* polar α-In2Se3-type monolayer Ga2S3 covered with a monolayer of GaS, 1×1/1×1 interface, polar sheet strained to commensurability, its P toward GaS, contact on its CN = 4 side: r2SCAN+rVV10 (remark: not checked against measurements) conduction band minimum of GaS relative to the vacuum level below the polar layer -5.352 eV